{"compound": "quartz-type germanium dioxide", "system": "complex of the Ge vacancy and H at an interstitial site, charge -3, atom: O with 1 Ge at 1.69 Å, 1.5 Å from the defect", "method": "r2SCAN", "ground-state q_Bader(O) [e]": -1.22, "change in O Bader charge relative to the perfect crystal [e]": 0.04}
{"compound": "α-cristobalite SiO2(101) with 4.9 single silanols per nm²", "system": "band of the bend of OH bonded to Hf and Ta (mixed with the Hf-O stretch of O bonded to Hf and Ta; the lower in wavenumber of 2 such; one mode per cell) at the reacting site after the step Ta-O-H* + HfCl4 → Ta-O-HfCl3* + HCl (earlier: TaCl5 binds at O-H and loses Cl as HCl, then H2O replaces the grafted group's Cl with OH, releasing HCl (four times)), 1.6 nm² cell", "method": "PBEsol", "remark": "not checked against measurements; the product may have lower forms", "per-cell infrared absorption intensity for light polarized normal to the surface [km/mol]": 26}
{"compound": "P21/c monoclinic phase of HfO2 with Be dopants at 3.12% of cation sites and charge-neutralizing O vacancies at 1.56% of sites", "system": "-2% biaxial strain relative to the polar phase's (111) plane, lowest-energy orientation for this phase, one Hf31BeO63 SQS cell", "method": "PBEsol", "remark": "not checked against measurements; the monoclinic phase is strongly distorted", "one third of the trace of the static dielectric tensor at fixed strain": 21.1, "strain-clamped static permittivity along the film normal, long axis at ~55° and twofold axis at ~55° to the normal, normal within its acute angle": 21.4, "average high-frequency dielectric constant ε∞": 4.89, "smallest principal value of εr^S (static)": 15.9, "middle principal static relative permittivity at fixed strain": 20.7, "ε_max^S (static, largest principal value)": 26.7}
{"compound": "SiO2 on Si(110)", "system": "Si atom (bonded to 3 Si at 2.36 to 2.51 Å; 2.1 Å from the defect's centre; 8.9 Å into the Si from the interface) at a Si vacancy (charge 0; 8.6 Å into the Si from the interface) in a stack", "method": "r2SCAN ΔSCF on HSE06 geometries", "remark": "atoms' shifts narrowly missed their lab check; one small model of the interface; the frozen core made Si's shifts 12% too large in test molecules", "Si 2p chemical shift relative to the same atom in the absence of the defect [eV]": 0.02}
{"compound": "monoclinic ZrO2", "space_group": "P21/c", "system": "Nb on Zr's site next to Sr on Zr's site, charge 0, spin 1/2, about C1 symmetry, nucleus: Zr with 7 O at 2.03 to 2.48 Å, 2.04 Å from the atom with the most spin", "method": "HSE06", "remark": "this charge is never the stable one; the isotropic part is numerically unsure by about 3 MHz; the isotropic part lacks core polarization", "⁹¹Zr isotropic hyperfine coupling constant [MHz]": 15.0}
{"compound": "AlN in the flat-layer P6_3/mmc-type hexagonal structure (planarity imposed), with Be on 16.7% and Sn on 16.7% of cation sites", "system": "σ = 0, single SQS configuration, Al32Be8Sn8N48", "method": "r2SCAN", "remark": "not checked against measurements", "lattice parameter a [Å]": 3.274, "c [Å]": 4.451}
{"compound": "Al0.75Sc0.25N in the layered hexagonal phase constrained to stay flat, with P replacing 2.08% of the anions", "system": "σ = 0, single SQS configuration, Al36Sc12PN47", "method": "PBEsol", "remark": "not checked against measurements", "lattice parameter a [Å]": 3.410, "c [Å]": 4.292}
{"compound": "water-induced Si–O bond scission in aqueous SiF3-OSiH3 (a molecular model of SiO2)", "system": "extra explicit H2O: 6, medium: pure water, mechanism: associative", "method": "ωB97M-V/C-PCM//B3LYP-D4", "remark": "this method missed its lab check; rough, as its top isn't a saddle", "activation free energy at 25 °C (largest rise from the reactants or any earlier minimum, on or off the pathway) [kJ mol⁻¹]": 33.6, "per-bond log10 TST rate (rate in s⁻¹) in water alone at T = 25 °C": 6.9}
{"compound": "Cl substituting for Ni at the coincidence interface of Si-terminated NiSi2(111) with Si-terminated 3C-SiC(111)", "system": "one solute atom per 1.13 nm², matched at 9:13 surface cells, rotated by 13.9°, SiC strained by 2.9% and 2.9%", "method": "r2SCAN", "remark": "this method missed its lab check; an idealized interface, with no sites tried inside the SiC; the conductor would break within itself first", "solute-induced change in the work of separation per solute atom in the Rice-Wang model, solute on the NiSi2 side after fracture (negative = embrittling) [eV]": -2.87, "ΔW_sep/A, solute on the NiSi2 fracture surface [J m-2]": -0.41}
{"compound": "an extra Ga atom in silicon-rich hydrogenated amorphous silicon nitride (SiN:H) with 13% H", "system": "mean over cells' lowest sites", "method": "DD-PBE0 on r2SCAN geometries", "remark": "not checked against measurements; the glass is a bond-switching model", "(1+/0) charge transition level above the VBM [eV]": 2.60}
{"compound": "beta-gallium oxide", "system": "complex of Ca replacing Ga and the Ga vacancy, at Ga sites with 4 O neighbors (average 1.84 Å) and 6 O neighbors (average 2.00 Å), spin moment 2 μB in the 0 charge state and 1 μB in the -1 charge state", "method": "HSE06", "remark": "the same atoms are lower as another defect; from an extrapolated curve; such barriers missed their lab check, and real ones can be far lower", "classical activation energy for electron capture at charge 0, from the CC diagram [eV]": 0.28}
{"compound": "an Al vacancy near the interface of SiO2 on the polar faces of Al0.25Ga0.75N", "system": "5.8 Å into the Al0.25Ga0.75N from interface 1, the metal face, (0001), of Al0.25Ga0.75N against SiO2, at a site bonded to 4 N, Fermi level at the VBM of Al0.25Ga0.75N, against fcc Al", "method": "r2SCAN", "remark": "one site in one model; the defect moves or rebonds away from this site; not converged with the cell's size; not checked against measurements", "defect formation energy in charge state +2 [eV]": 8.67}
{"compound": "non-crystalline In-Zn oxide of metal composition In:Zn = 2:1", "system": "In atom (bonded to 6 O; 2.48 Å from the defect) at interstitial H (charge +1; as a hydroxyl; nearest metals Zn at 2.4 Å, In at 2.5 Å, In at 2.6 Å, In at 2.7 Å and Zn at 2.8 Å)", "method": "LAK on r2SCAN geometries", "remark": "such values missed their lab check, which had only other elements; a learned potential made the glass", "nuclear quadrupole interaction constant C_Q(¹¹⁵In) [MHz]": -263}
{"compound": "hydroxylated (111) surface of bixbyite-type In2O3 with a bridging OH coverage of 3.4 nm⁻²", "system": "O atom (in C5HF6O2; bonded to C, and to In of the surface; accepting an H bond from O; one of 2 alike) of reacted hexafluoroacetylacetone (enol) (split into C5HF6O2 (on In) and H (on O)), θ = 0.56 nm⁻²", "method": "r2SCAN ΔSCF on r2SCAN+rVV10 geometries", "remark": "not checked against measurements; other products may be lower", "O 1s chemical shift relative to O bonded to C in gas-phase Hhfac [eV]": -2.49, "initial-state part of the O 1s shift (relative to O bonded to C in gaseous Hhfac) [eV]": -1.11, "ΔEFS, final-state contribution to the O 1s BE shift relative to O bonded to C in gaseous hfacH [eV]": -1.38}
{"compound": "C2H4 on the bare Y2O3(111) surface, bixbyite structure", "system": "intact molecule, surface coverage 0.52 nm^-2", "method": "r2SCAN+rVV10", "shortest bond length between an C atom of the adsorbate and an Y atom of the surface [Å]": 3.00, "largest Δr(C–C) upon adsorption [Å]": 0.007, "largest-magnitude change in C-H bond length on adsorption (signed) [Å]": 0.006}
{"compound": "alpha-alumina", "space_group": "#167", "system": "complex of Cl replacing O and F replacing O, charge +1, spin 1/2, about C1 symmetry, nucleus: Al with 4 O at 1.77 to 2.01 Å and 1 Cl at 2.18 Å, 2.56 Å from the atom with the most spin", "method": "PBEsol on HSE06 geometries", "remark": "this charge is never the stable one; the isotropic part lacks core polarization", "isotropic component of the aluminum-27 hyperfine interaction [MHz]": 486, "²⁷Al anisotropic hyperfine constant b (A∥ = a + 2b) [MHz]": 21.7}
{"compound": "clean (001) surface of germanium with 2×1 periodicity", "system": "reaction AsCl3(g) → AsCl2* + Cl* (dissociative adsorption; the two halves go to the two atoms of one dimer) at whichever two nearby dimer atoms give the lowest path (bare Ge and bare Ge), A = 2.56 nm² per surface cell", "method": "transition-state theory on r2SCAN+rVV10", "remark": "this method missed its lab check on barriers", "base-10 logarithm of the per-site rate (s⁻¹, per free site) of barrier crossing from the gas at 1 Torr and 500 °C": 4.4}
{"compound": "Pca2₁ ZrO2 with 12.5% Ce on the cation sites", "system": "-2% biaxial strain relative to the polar phase's (001) plane, lowest-energy orientation for this phase, one Zr28Ce4O64 SQS cell", "method": "PBEsol", "remark": "not checked against measurements", "energy difference from the polar Pca2_1 film, E − E_film(Pca2_1) [meV per formula unit]": -23.0}
{"compound": "aqueous conversion of [CuI2(H2O)]⁻ (distorted trigonal planar, singlet) to [CuI2]⁻ (linear, singlet)", "system": "water in the balanced reaction taken as liquid", "method": "ωB97M-V/SMD//B3LYP-D4 with no outer waters", "remark": "not checked against measurements", "standard Gibbs energy change at 25 °C [kJ mol⁻¹]": -9.8}
{"compound": "SiCl3/NbSi2(10-12) (Si-terminated, Si precoverage 3.9 nm⁻²)", "system": "in-plane cell area 1.53 nm²", "method": "RPBE//rev-vdW-DF2", "remark": "the same calculation in rev-vdW-DF2 missed its lab check on clean surfaces; the surface itself rearranges; the search may have missed a lower arrangement of the layer", "reaction energy to form it from the gases HCl, SiH4 and H2 [eV]": -2.69, "adsorption energy difference from the bare surface (positive if weaker) [eV]": -0.61}
{"compound": "amorphous In-Ga-Zn-O (In:Ga:Zn = 1:3:6)", "system": "O atom (bonded to 1 Ga and 2 Zn; 3.80 Å from the defect) at interstitial H (charge -1; as a hydroxyl; nearest metals Zn at 2.5 Å, Zn at 2.6 Å, In at 2.7 Å, In at 2.8 Å and In at 3.1 Å)", "method": "r2SCAN", "remark": "such values missed their lab check; a learned potential made the glass; metals trap two of the electrons, and in HSE06 such forms are almost never as stable as charge +1", "¹⁷O NMR quadrupolar coupling parameter C_Q [MHz]": 4.73, "η (EFG)": 0.82}
{"compound": "amorphous In-Ga-Zn oxide (In:Ga:Zn = 1:1:4)", "system": "O atom (bonded to 4 Zn; 2.52 Å from the defect) at an O vacancy (charge 0; the missing O was bonded to 3 Zn; nearest metals Zn at 1.6 Å, Zn at 1.7 Å, Zn at 2.1 Å, Zn at 3.0 Å and Zn at 3.0 Å)", "method": "LAK on r2SCAN geometries", "remark": "such values missed their lab check; a learned potential made the glass", "¹⁷O NMR quadrupolar coupling parameter C_Q [MHz]": 1.60}
{"compound": "bare InP(110)", "system": "Ti atom (in C6H18N3Ti; bonded to 3 N, and to P of the surface) of the adsorbed product of the step Ti(NMe2)4 → Ti(NMe2)3* + NMe2*, coverage 0.68 per nm²", "method": "r2SCAN ΔSCF on r2SCAN+rVV10 geometries", "remark": "its lab check passed, but had no case like this; its calibration, in a metal, may not carry over; the product may have lower forms; less sure, as electrons probably drifted into a level that the hole pulls down; less sure for a transition metal in a compound", "Ti 2p3/2 binding energy (referenced to the vacuum level of the adsorbate-free surface, calibrated to one measured line) [eV]": 460.80}
{"compound": "elementary step CH2CHCHCCH2* → CH2CCHCCH2* + H* on the Al/Cu-terminated η2-CuAl(001) surface, with cell axes ordered b < c < a", "method": "RPBE//rev-vdW-DF2", "remark": "not checked against measurements", "reaction energy relative to isolated adsorbed species, without coadsorbate interactions [eV]": 0.71}